Relaxed structures from a DFT study of Pd on Si's site at the 30° Shockley partial in Si (Fd-3m)

They can include metastable forms and reference structures, such as a clean host or a free molecule. Learned potentials proposed many of the starting structures, and made any amorphous part.

The defect in the perfect supercell (PdSi575, charge -2), relaxed in r2SCAN:
576
Lattice="20.0042 -18.8602 0 20.0042 18.8602 0 0 0 15.3993" pbc="T T T"
Si 22.221 -15.722 0.002
Si 22.226 -13.364 0.005
Si 17.78 -12.577 0.001
Si 24.447 -12.574 0.009
Si 17.783 -10.218 0.004
Si 24.451 -10.218 0.013
Si 13.338 -9.43 0.001
Si 20.006 -9.432 0.007
Si 26.669 -9.427 0.016
Si 13.338 -7.072 0.002
Si 20.004 -7.073 0.008
Si 26.606 -7.072 0.05
Si 8.893 -6.283 -0.001
Si 15.56 -6.286 0.005
Si 22.225 -6.287 0.012
Si 8.891 -3.925 0
Si 15.559 -3.928 0.005
Si 22.227 -3.929 0.008
Si 28.886 -3.934 0.007
Si 11.114 -3.139 0.003
Si 17.783 -3.144 0.007
Si 24.449 -3.144 0.006
Si 4.444 -0.784 -0.001
Si 11.114 -0.781 0.005
Si 17.783 -0.787 0.007
Si 24.451 -0.786 0.004
Si 6.666 0.003 0.003
Si 13.337 0.006 0.007
Si 20.006 0 0.006
Si 26.674 0.001 0.001
Si 6.668 2.36 0.005
Si 13.337 2.364 0.009
Si 20.005 2.357 0.005
Si 26.673 2.358 -0.001
Si 8.89 3.147 0.009
Si 15.563 3.144 0.008
Si 22.228 3.144 0.002
Si 8.892 5.503 0.012
Si 15.562 5.499 0.01
Si 22.228 5.502 0.001
Si 11.112 6.294 0.017
Si 17.784 6.287 0.004
Si 24.451 6.289 -0.001
Si 11.123 8.646 0.019
Si 17.784 8.644 0.001
Si 20.006 9.43 -0.001
Si 28.8 -6.289 0.065
Si 13.369 9.357 0.061
Si 18.887 -15.724 1.922
Si 18.891 -13.365 1.926
Si 25.563 -13.358 1.934
Si 14.447 -12.577 1.922
Si 21.113 -12.577 1.93
Si 14.449 -10.219 1.926
Si 21.116 -10.218 1.934
Si 27.786 -10.212 1.94
Si 10.005 -9.428 1.923
Si 16.671 -9.431 1.929
Si 23.337 -9.43 1.938
Si 10.006 -7.07 1.923
Si 16.67 -7.073 1.931
Si 29.996 -7.07 1.941
Si 12.227 -6.284 1.926
Si 18.893 -6.289 1.934
Si 32.238 -6.341 1.853
Si 32.214 -3.974 1.856
Si 5.556 -3.925 1.921
Si 12.225 -3.926 1.928
Si 18.893 -3.931 1.932
Si 25.557 -3.928 1.935
Si 34.433 -3.171 1.887
Si 7.779 -3.14 1.925
Si 14.448 -3.141 1.93
Si 21.116 -3.145 1.933
Si 27.782 -3.14 1.926
Si 1.104 -0.79 1.918
Si 7.779 -0.783 1.927
Si 14.448 -0.783 1.932
Si 21.117 -0.787 1.931
Si 27.782 -0.784 1.928
Si 34.441 -0.809 1.903
Si 3.328 -0.001 1.923
Si 10.002 0.004 1.931
Si 16.672 0 1.932
Si 23.34 0 1.929
Si 30.009 -0.006 1.906
Si 36.663 -0.015 1.911
Si 36.669 2.345 1.917
Si 3.332 2.356 1.927
Si 10.003 2.36 1.934
Si 16.672 2.356 1.934
Si 23.339 2.358 1.927
Si 30.005 2.352 1.917
Si 5.555 3.145 1.93
Si 12.226 3.147 1.937
Si 18.895 3.143 1.93
Si 25.562 3.145 1.925
Si 32.229 3.136 1.914
Si 12.227 5.502 1.94
Si 18.894 5.501 1.929
Si 25.562 5.502 1.923
Si 32.23 5.494 1.92
Si 7.781 6.291 1.937
Si 21.117 6.288 1.926
Si 27.785 6.289 1.922
Si 21.117 8.646 1.924
Si 27.786 8.647 1.922
Si 10.005 9.432 1.942
Si 16.672 9.425 1.929
Si 23.34 9.432 1.923
Si 16.651 11.785 1.889
Si 23.341 11.79 1.921
Si 18.881 12.564 1.914
Si 25.563 12.578 1.921
Si 18.873 14.923 1.902
Si 21.099 15.712 1.914
Si 23.31 -7.072 1.955
Si 25.519 -6.286 1.966
Si 14.464 6.25 1.958
Si 14.47 8.591 1.97
Si 20.002 -16.507 3.847
Si 15.558 -13.366 3.847
Si 11.115 -10.217 3.847
Si 8.897 -6.283 3.847
Si 8.892 -3.925 3.85
Si 28.896 -3.934 3.849
Si 35.549 -3.94 3.821
Si 31.127 -3.17 3.801
Si 4.44 -3.142 3.845
Si 4.444 -0.784 3.848
Si 31.116 -0.806 3.827
Si 37.779 -0.794 3.838
Si 33.338 -0.014 3.831
Si 33.338 2.346 3.839
Si 28.897 3.144 3.842
Si 35.56 3.136 3.843
Si 22.229 5.502 3.85
Si 28.895 5.502 3.846
Si 24.451 6.289 3.848
Si 31.119 6.286 3.845
Si 24.453 8.647 3.846
Si 26.674 9.437 3.844
Si 13.32 11.788 3.825
Si 20.003 11.789 3.838
Si 26.68 11.793 3.842
Si 15.55 12.561 3.824
Si 22.226 12.574 3.843
Si 22.221 14.932 3.839
Si 17.769 15.707 3.833
Si 19.998 18.855 3.843
Si 22.224 -15.718 3.852
Si 22.228 -13.36 3.855
Si 17.78 -12.577 3.851
Si 24.451 -12.571 3.859
Si 17.782 -10.219 3.854
Si 24.453 -10.213 3.863
Si 13.337 -9.43 3.85
Si 20.004 -9.432 3.859
Si 26.677 -9.428 3.866
Si 13.336 -7.072 3.852
Si 19.993 -7.074 3.867
Si 26.673 -7.07 3.87
Si 15.558 -6.286 3.855
Si 22.21 -6.288 3.876
Si 28.902 -6.292 3.875
Si 15.558 -3.928 3.856
Si 22.225 -3.929 3.86
Si 11.114 -3.14 3.853
Si 17.781 -3.145 3.856
Si 24.449 -3.142 3.858
Si 11.114 -0.782 3.856
Si 17.782 -0.788 3.857
Si 24.45 -0.785 3.855
Si 6.667 0.004 3.852
Si 13.337 0.003 3.858
Si 20.004 -0.001 3.855
Si 26.674 0.002 3.852
Si 6.669 2.361 3.855
Si 13.338 2.36 3.862
Si 20.005 2.356 3.854
Si 26.673 2.359 3.85
Si 8.892 3.149 3.859
Si 15.567 3.128 3.87
Si 22.228 3.144 3.851
Si 8.894 5.507 3.862
Si 15.568 5.477 3.877
Si 11.117 6.293 3.866
Si 17.784 6.285 3.856
Si 17.785 8.645 3.852
Si 11.115 8.651 3.869
Si 13.342 9.429 3.863
Si 20.007 9.43 3.85
Si 32.224 -3.936 5.747
Si 18.891 -15.719 5.773
Si 18.894 -13.361 5.776
Si 25.566 -13.353 5.785
Si 14.447 -12.576 5.772
Si 21.117 -12.573 5.78
Si 14.448 -10.218 5.775
Si 21.12 -10.215 5.784
Si 27.791 -10.207 5.794
Si 10.004 -9.428 5.772
Si 16.67 -9.432 5.779
Si 23.343 -9.428 5.789
Si 10.004 -7.07 5.774
Si 16.664 -7.073 5.783
Si 23.345 -7.07 5.792
Si 30.012 -7.064 5.81
Si 12.226 -6.284 5.777
Si 18.884 -6.288 5.788
Si 25.572 -6.287 5.799
Si 32.242 -6.294 5.776
Si 5.557 -3.925 5.77
Si 12.225 -3.927 5.779
Si 18.891 -3.931 5.782
Si 25.566 -3.929 5.781
Si 34.449 -3.153 5.754
Si 7.779 -3.138 5.774
Si 14.447 -3.141 5.782
Si 21.113 -3.143 5.783
Si 27.791 -3.148 5.779
Si 1.109 -0.786 5.769
Si 7.781 -0.78 5.777
Si 14.447 -0.783 5.784
Si 21.115 -0.786 5.78
Si 27.786 -0.789 5.775
Si 34.448 -0.794 5.76
Si 3.332 0.002 5.774
Si 10.003 0.007 5.781
Si 16.674 -0.008 5.786
Si 23.337 0.002 5.778
Si 30.012 -0.009 5.757
Si 36.671 -0.006 5.765
Si 16.676 2.345 5.791
Si 3.336 2.36 5.777
Si 10.004 2.365 5.785
Si 23.338 2.359 5.776
Si 30.006 2.352 5.763
Si 36.673 2.352 5.769
Si 5.558 3.149 5.781
Si 18.896 3.141 5.78
Si 25.561 3.147 5.774
Si 32.229 3.139 5.765
Si 12.227 3.152 5.787
Si 12.227 5.51 5.793
Si 18.896 5.499 5.778
Si 25.562 5.505 5.773
Si 32.229 5.497 5.769
Si 7.785 6.295 5.789
Si 14.452 6.292 5.789
Si 21.119 6.287 5.775
Si 27.782 6.298 5.766
Si 21.121 8.645 5.773
Si 14.445 8.652 5.795
Si 27.784 8.653 5.769
Si 10.012 9.438 5.8
Si 16.671 9.432 5.776
Si 23.344 9.433 5.771
Si 16.664 11.79 5.755
Si 23.354 11.791 5.761
Si 18.892 12.571 5.763
Si 25.572 12.578 5.766
Si 18.888 14.93 5.76
Si 21.111 15.716 5.766
Si 20.006 -16.502 7.698
Si 22.229 -15.713 7.702
Si 15.56 -13.362 7.697
Si 22.233 -13.355 7.706
Si 17.782 -12.574 7.701
Si 24.456 -12.567 7.711
Si 11.115 -10.216 7.697
Si 17.784 -10.217 7.704
Si 24.461 -10.208 7.715
Si 13.337 -9.43 7.7
Si 20.007 -9.43 7.708
Si 26.685 -9.421 7.723
Si 13.334 -7.072 7.703
Si 20.005 -7.073 7.707
Si 26.693 -7.063 7.729
Si 8.893 -6.283 7.699
Si 15.555 -6.286 7.707
Si 22.227 -6.287 7.713
Si 8.891 -3.925 7.7
Si 15.558 -3.929 7.706
Si 22.227 -3.929 7.705
Si 28.901 -3.926 7.709
Si 35.561 -3.931 7.685
Si 4.446 -3.138 7.695
Si 11.113 -3.138 7.703
Si 17.782 -3.147 7.709
Si 24.45 -3.144 7.704
Si 31.127 -3.146 7.682
Si 4.448 -0.78 7.699
Si 11.114 -0.78 7.706
Si 17.784 -0.792 7.71
Si 24.45 -0.785 7.701
Si 31.116 -0.787 7.687
Si 37.784 -0.788 7.691
Si -0.001 0 7.695
Si 6.67 0.008 7.702
Si 13.336 0.009 7.709
Si 20.005 0 7.706
Si 26.672 0.002 7.698
Si 33.341 -0.004 7.688
Si 6.673 2.366 7.706
Si 13.336 2.368 7.714
Si 20.006 2.357 7.705
Si 26.672 2.36 7.696
Si 33.34 2.354 7.691
Si 15.562 3.146 7.708
Si 22.229 3.145 7.702
Si 35.562 3.141 7.694
Si 8.895 3.155 7.71
Si 28.891 3.159 7.68
Si 8.898 5.514 7.716
Si 15.56 5.504 7.713
Si 22.23 5.502 7.701
Si 28.892 5.512 7.687
Si 11.12 6.305 7.721
Si 17.785 6.287 7.701
Si 24.452 6.29 7.698
Si 31.118 6.287 7.694
Si 17.785 8.644 7.7
Si 24.453 8.648 7.697
Si 11.121 8.664 7.733
Si 13.347 9.445 7.727
Si 20.01 9.431 7.696
Si 26.675 9.435 7.697
Si 13.334 11.804 7.725
Si 20.035 11.79 7.674
Si 26.676 11.792 7.696
Si 15.566 12.571 7.687
Si 22.249 12.576 7.682
Si 22.229 14.934 7.691
Si 17.78 15.714 7.687
Si 28.926 -6.284 7.757
Si 18.893 -15.716 9.623
Si 18.896 -13.359 9.626
Si 25.572 -13.348 9.636
Si 14.448 -12.573 9.622
Si 21.119 -12.571 9.63
Si 14.449 -10.216 9.625
Si 21.123 -10.213 9.633
Si 10.004 -9.429 9.623
Si 16.672 -9.43 9.629
Si 23.346 -9.426 9.64
Si 10.003 -7.071 9.624
Si 16.67 -7.073 9.63
Si 23.345 -7.068 9.637
Si 12.224 -6.285 9.627
Si 18.893 -6.289 9.633
Si 25.569 -6.285 9.649
Si 5.557 -3.924 9.622
Si 12.225 -3.927 9.628
Si 18.895 -3.932 9.632
Si 25.562 -3.927 9.628
Si 32.226 -3.92 9.616
Si 7.78 -3.137 9.625
Si 14.447 -3.141 9.63
Si 21.117 -3.144 9.631
Si 27.783 -3.141 9.631
Si 34.453 -3.145 9.612
Si 1.114 -0.782 9.62
Si 7.781 -0.779 9.628
Si 14.448 -0.783 9.632
Si 21.117 -0.786 9.63
Si 27.782 -0.782 9.622
Si 34.451 -0.789 9.615
Si 3.336 0.006 9.623
Si 10.004 0.01 9.631
Si 16.672 0 9.631
Si 23.34 0 9.627
Si 29.993 0.037 9.592
Si 36.673 -0.001 9.617
Si 3.339 2.364 9.627
Si 10.006 2.37 9.636
Si 16.672 2.357 9.632
Si 23.34 2.358 9.626
Si 29.997 2.382 9.601
Si 36.675 2.356 9.619
Si 18.895 3.144 9.629
Si 25.563 3.145 9.623
Si 32.228 3.144 9.616
Si 5.562 3.154 9.632
Si 12.227 3.164 9.64
Si 18.895 5.502 9.627
Si 25.562 5.503 9.623
Si 32.23 5.5 9.619
Si 7.79 6.306 9.643
Si 14.455 6.302 9.637
Si 21.118 6.289 9.625
Si 27.785 6.289 9.62
Si 21.119 8.646 9.622
Si 27.786 8.647 9.622
Si 16.679 9.432 9.622
Si 23.341 9.433 9.621
Si 16.737 11.787 9.577
Si 23.343 11.791 9.618
Si 18.94 12.575 9.592
Si 25.564 12.578 9.621
Si 18.897 14.933 9.613
Si 21.117 15.72 9.616
Si 27.804 -10.195 9.651
Si 30.028 -9.401 9.667
Si 30.048 -7.042 9.703
Si 32.289 -6.276 9.7
Si 12.228 5.526 9.651
Si 14.447 8.663 9.66
Si 20.007 -16.5 11.548
Si 15.561 -13.36 11.547
Si 11.115 -10.216 11.548
Si 8.892 -6.283 11.549
Si 35.569 -3.936 11.534
Si 4.444 -3.138 11.547
Si 31.095 -3.064 11.5
Si 4.447 -0.78 11.549
Si 37.788 -0.785 11.542
Si 31.097 -0.731 11.508
Si 0 0.003 11.545
Si 33.337 0 11.539
Si 26.673 2.359 11.548
Si 33.342 2.355 11.541
Si 28.895 3.146 11.543
Si 35.563 3.144 11.544
Si 28.895 5.502 11.545
Si 24.451 6.289 11.548
Si 31.119 6.286 11.546
Si 24.452 8.647 11.547
Si 20.007 9.431 11.547
Si 26.674 9.433 11.546
Si 20.011 11.789 11.541
Si 26.675 11.791 11.547
Si 15.654 12.57 11.485
Si 22.231 12.575 11.544
Si 22.226 14.934 11.544
Si 17.778 15.72 11.536
Si 22.229 -15.711 11.552
Si 22.234 -13.354 11.555
Si 17.783 -12.574 11.551
Si 24.456 -12.564 11.561
Si 17.785 -10.216 11.553
Si 24.465 -10.205 11.565
Si 13.338 -9.43 11.55
Si 20.007 -9.431 11.557
Si 26.688 -9.412 11.576
Si 13.337 -7.072 11.552
Si 20.005 -7.073 11.557
Si 26.7 -7.054 11.572
Si 15.559 -6.286 11.554
Si 22.226 -6.287 11.559
Si 28.934 -6.274 11.645
Si 8.891 -3.925 11.55
Si 15.559 -3.928 11.555
Si 22.229 -3.929 11.556
Si 28.899 -3.918 11.55
Si 11.114 -3.139 11.553
Si 17.783 -3.144 11.556
Si 24.451 -3.143 11.555
Si 11.114 -0.781 11.555
Si 17.783 -0.787 11.556
Si 24.451 -0.786 11.552
Si 6.67 0.01 11.553
Si 13.337 0.006 11.557
Si 20.006 0 11.555
Si 26.674 0.002 11.55
Si 6.675 2.37 11.556
Si 13.337 2.365 11.56
Si 20.006 2.358 11.553
Si 15.562 3.145 11.556
Si 22.229 3.144 11.551
Si 8.898 3.165 11.56
Si 8.907 5.527 11.569
Si 15.562 5.5 11.557
Si 22.229 5.502 11.55
Si 11.126 6.342 11.578
Si 17.785 6.288 11.552
Si 17.785 8.646 11.551
Si 11.142 8.713 11.606
Si 13.369 9.516 11.586
Si 13.464 11.883 11.631
Si 32.149 -3.982 13.333
Si 34.377 -3.186 13.427
Si 18.889 -15.719 13.473
Si 18.895 -13.361 13.476
Si 25.568 -13.354 13.485
Si 14.448 -12.576 13.473
Si 21.117 -12.573 13.479
Si 14.449 -10.218 13.475
Si 21.12 -10.215 13.482
Si 27.812 -10.196 13.497
Si 10.004 -9.429 13.473
Si 16.672 -9.431 13.478
Si 23.342 -9.427 13.487
Si 30.019 -9.344 13.527
Si 10.004 -7.071 13.474
Si 16.671 -7.073 13.479
Si 23.338 -7.069 13.484
Si 12.226 -6.285 13.476
Si 18.893 -6.288 13.482
Si 25.558 -6.286 13.49
Pd 32.22 -6.299 13.461
Si 5.556 -3.925 13.472
Si 12.225 -3.927 13.478
Si 18.894 -3.93 13.481
Si 25.562 -3.928 13.481
Si 7.779 -3.139 13.475
Si 14.448 -3.14 13.48
Si 21.116 -3.144 13.481
Si 27.784 -3.142 13.478
Si 1.109 -0.788 13.47
Si 7.78 -0.781 13.477
Si 14.448 -0.783 13.481
Si 21.117 -0.786 13.48
Si 27.784 -0.786 13.474
Si 34.443 -0.821 13.456
Si 3.331 0.001 13.474
Si 10.003 0.008 13.48
Si 16.672 0 13.481
Si 23.34 0 13.478
Si 30.006 0.002 13.465
Si 36.66 -0.008 13.463
Si 36.673 2.35 13.468
Si 3.335 2.359 13.476
Si 10.005 2.366 13.483
Si 16.672 2.356 13.482
Si 23.339 2.358 13.476
Si 30.003 2.356 13.47
Si 5.556 3.149 13.48
Si 18.895 3.144 13.479
Si 25.562 3.145 13.474
Si 32.228 3.139 13.467
Si 12.227 3.155 13.485
Si 12.229 5.514 13.49
Si 18.894 5.501 13.477
Si 25.562 5.503 13.473
Si 32.23 5.497 13.47
Si 7.782 6.304 13.491
Si 14.456 6.291 13.482
Si 21.117 6.288 13.475
Si 27.785 6.29 13.471
Si 14.451 8.643 13.491
Si 21.118 8.646 13.473
Si 27.785 8.647 13.472
Si 16.674 9.43 13.476
Si 23.341 9.432 13.472
Si 16.677 11.788 13.459
Si 23.342 11.79 13.47
Si 18.895 12.567 13.47
Si 25.563 12.577 13.472
Si 18.886 14.926 13.462
Si 21.108 15.715 13.468
Si 30.011 -6.979 13.634
Si 35.512 -3.976 15.348
Si 31.12 -3.184 15.312
Si 13.284 11.655 15.313
Si 19.998 -16.512 15.396
Si 15.558 -13.367 15.397
Si 11.116 -10.217 15.397
Si 4.441 -3.141 15.396
Si 31.111 -0.818 15.383
Si 37.769 -0.807 15.385
Si 33.331 -0.02 15.377
Si 33.337 2.34 15.388
Si 28.895 3.146 15.394
Si 35.558 3.135 15.392
Si 28.895 5.502 15.396
Si 31.119 6.286 15.396
Si 24.452 8.647 15.397
Si 26.674 9.433 15.397
Si 20.009 11.788 15.394
Si 26.674 11.791 15.397
Si 15.489 12.518 15.362
Si 22.229 12.574 15.396
Si 22.223 14.932 15.392
Si 17.738 15.689 15.375
Si 19.989 18.848 15.393
